Simulation summary

Calculations on the reaction HfCl4 → HfCl3* + Cl* at a full inhibitor layer of benzotriazole (bound by benzotriazole → C6H5N3*; 1.9 per nm²) on bare Ru(0001) (1.57 nm² cell, gas at 10 Pa) with transition-state theory on rev-vdW-DF2//r2SCAN+rVV10 (remark: not checked against measurements; with estimated vibrations) yield an Arrhenius parameter Ea for the rate constant from the adsorbed state at 250 °C of 0.26 eV, a base-10 logarithm of the unimolecular rate constant from the adsorbed state in s⁻¹ at 250 °C of 10.6, a lg(k_rev/s⁻¹), T = 250 °C of 11.7 and a log10 of forward reaction events per site per second at 250 °C, disregarding the reverse reaction of 4.1.
With transition-state theory on ωB97M-V//r2SCAN+rVV10, we obtain for the reaction O-H* + TiCl4 → O-TiCl3* + HCl at a full inhibitor layer of acetic acid (bound by AcOH + OH* → C2H3O2* + H2O; 4.1 per nm²), less one molecule per cell, on amorphous TiO2 surface with an OH density of 4.1 nm⁻² (1.46 nm² supercell, gas pressure 10 Pa) (remark: not checked against measurements; one patch of a glass that a learned potential made; with estimated vibrations) an Arrhenius parameter Ea for the rate constant from the adsorbed state at 250 °C of 0.45 eV, a base-10 logarithm of the unimolecular rate constant from the adsorbed state in s⁻¹ at 250 °C of 8.7, a lg(k_rev/s⁻¹), T = 250 °C of 7.6, an Arrhenius desorption energy E_des of the gaseous product, T = 250 °C of 0.23 eV, a base-10 logarithm of the product desorption rate constant in s⁻¹ at 250 °C of 13.0 and a log10 of the probability of reaction per gas-surface collision at 250 °C of -0.9.
With transition-state theory on rev-vdW-DF2//r2SCAN+rVV10, we obtain for the reaction O-H* + HfCp(OMe)3 → O-Hf(C5H5)(OMe)2* + MeOH (HfCp(OMe)3 = (cyclopentadienyl)trimethoxohafnium) at a full inhibitor layer of acetic acid (bound by AcOH + OH* → C2H3O2* + H2O; 3.4 per nm²), less one molecule per cell, on amorphous SiO2 surface with an OH density of 4.1 nm⁻² (1.45 nm² supercell, gas pressure 10 Pa) (remark: not checked against measurements; one patch of a glass that a learned potential made; the slab has a lower form; with estimated vibrations) an Arrhenius parameter Ea for the rate constant from the adsorbed state at 250 °C of 0.42 eV, a base-10 logarithm of the unimolecular rate constant from the adsorbed state in s⁻¹ at 250 °C of 9.1, a lg(k_rev/s⁻¹), T = 250 °C of 8.0 and a log10 of the probability of reaction per gas-surface collision at 250 °C of -4.6.
Calculations on the reaction ZrCp(NMe2)3 → C11H22N3Zr* + H* (by C-H scission; ZrCp(NMe2)3 = (cyclopentadienyl)tris(dimethylamido)zirconium) at a full inhibitor layer of aniline (bound by aniline → C6H6N* + ½ H2; 2.0 per nm²) on clean W(110) (1.48 nm² supercell, gas pressure 10 Pa) with transition-state theory on optB88-vdW//r2SCAN+rVV10 (remark: not checked against measurements; its electronic state is in doubt; with estimated vibrations) yield an Arrhenius parameter Ea for the rate constant from the adsorbed state at 250 °C of 0.55 eV and a base-10 logarithm of the unimolecular rate constant from the adsorbed state in s⁻¹ at 250 °C of 2.7.
Calculations on the reaction O-H* + Hf(OtBu)4 → O-Hf(OtBu)3* + tBuOH (Hf(OtBu)4 = tetrakis(tert-butoxo)hafnium) on OH/NH-covered β-Si3N4(0001), with 6.0 OH nm⁻² and 6.0 NH nm⁻² (1.50 nm² supercell, gas pressure 10 Pa) with transition-state theory on HSE06-D3(BJ)//r2SCAN+rVV10 (remark: r2SCAN+rVV10 missed its lab check on sticking probabilities; the slab has a lower form) yield an Arrhenius parameter Ea for the rate constant from the adsorbed state at 250 °C of 0.36 eV, a base-10 logarithm of the unimolecular rate constant from the adsorbed state in s⁻¹ at 250 °C of 7.3, a lg(k_rev/s⁻¹), T = 250 °C of 3.6 and a log10 of the probability of reaction per gas-surface collision at 250 °C of -4.6.
With transition-state theory on rev-vdW-DF2//r2SCAN+rVV10, we obtain for the reaction O-H* + HfCl4 → O-HfCl3* + HCl at a full inhibitor layer of bis(dimethylamino)dimethylsilane (bound by SiMe2(NMe2)2 + H* → SiC4H12N* + C2H7N; 1.4 per nm²) on Cu2O(100) with 5.6 bridging OH per 100 Å² (model for the native oxide on copper) (1.43 nm² supercell, gas pressure 10 Pa) (remark: not checked against measurements; with estimated vibrations) an Arrhenius parameter Ea for the rate constant from the adsorbed state at 250 °C of 1.04 eV, a base-10 logarithm of the unimolecular rate constant from the adsorbed state in s⁻¹ at 250 °C of 3.1, a lg(k_rev/s⁻¹), T = 250 °C of 10.6 and a log10 of the probability of reaction per gas-surface collision at 250 °C of -2.8.
With transition-state theory on rev-vdW-DF2//r2SCAN+rVV10, we obtain for the reaction Si-H* + Ru(cymene)(chd) → Si-Ru(cymene)(chd·H)* (Ru(cymene)(chd) = (1,3-cyclohexadiene)(p-cymene)ruthenium) on dimerized Si(100)-(2×1) surface saturated with one H atom per dimer atom (1.18 nm² supercell, gas pressure 10 Pa) (remark: this method missed its lab check on sticking probabilities; a lower path may exist; crowded by its periodic images; the saddle covers only part of the step; with estimated vibrations) an Arrhenius parameter Ea for the rate constant from the adsorbed state at 250 °C of 1.42 eV, a base-10 logarithm of the unimolecular rate constant from the adsorbed state in s⁻¹ at 250 °C of -0.3 and a log10 of forward reaction events per site per second at 250 °C, disregarding the reverse reaction of -8.3.
With transition-state theory on optB88-vdW//r2SCAN+rVV10, we obtain for the reaction O-H* + RuCpEt(CO)2 → O-RuEt(CO)2* + CpH (RuCpEt(CO)2 = dicarbonyl(cyclopentadienyl)(ethyl)ruthenium) on amorphous HfO2 surface with an OH density of 6.7 nm⁻² (1.19 nm² supercell, gas pressure 10 Pa) (remark: r2SCAN+rVV10 missed its lab check on sticking probabilities; a higher saddle may lie on the way; one patch of a glass that a learned potential made) an Arrhenius parameter Ea for the rate constant from the adsorbed state at 250 °C of 1.27 eV, a base-10 logarithm of the unimolecular rate constant from the adsorbed state in s⁻¹ at 250 °C of 0.2, a lg(k_rev/s⁻¹), T = 250 °C of 7.4 and a log10 of the probability of reaction per gas-surface collision at 250 °C of -8.0.